First-principles data

Formula & Case & Method & Remark & ε(+2/+1) − E$_{VBM}$, a-InGaZnO$_{4}$ [eV] & ε(+1/0) − E$_{VBM}$, a-InGaZnO$_{4}$ [eV] \\
\hline
nitrogen on oxygen's site with extra hydrogen near the interface of amorphous SiO$_{2}$ on amorphous InGaZnO$_{4}$, model 2 & d$_{int}$ = 1.8 Å (in a-SiO$_{2}$, from interface #1) & HISS & one site in one model; a metastable level in HSE06; the passivant doesn't stay bonded at the defect; the same calculation in HSE06 missed its lab check & 1.42 & 1.07 \\